Simulation summary

compound  symmetry  theory  remark  net magnetization [Bohr magnetons per atom]
WNb35N18  Cm  r²SCAN  -  0.00
Ga2Os3As5  I4/mmm  r²SCAN  -  0.00
TaTeSe  P-3m1  r2SCAN+rVV10  -  0.00
GaKSe2  I4/mcm  HSE  -  0.00
RuBi2  Pnnm  r2SCAN+rVV10  -  0.00
HfBa2S5  P-1  r²SCAN  -  0.00
Ba6Ti4O15  Pmma  r2SCAN+rVV10  -  0.00
MoPb6KS24  Pm  r2SCAN+rVV10  -  0.04
SnTi2O6  I41/amd  r2SCAN+rVV10  -  0.00
Ca4Sr2OF10  R-3m  r²SCAN  -  0.00
Pt4TbBa  F-43m  r²SCAN  4f moments left out  0.00
NiZnAs  P-43m  r²SCAN  -  0.00
Cu3AsTe3Se  R3m  r²SCAN  -  0.00
Ni4VZr  F-43m  r²SCAN  the magnetic order is undecided  0.00
Tl2Ge7S8  P21/c  vdW-DF3-opt2  -  0.00
Li5W7Si4N18  P3m1  r²SCAN  the magnetic order is undecided  0.04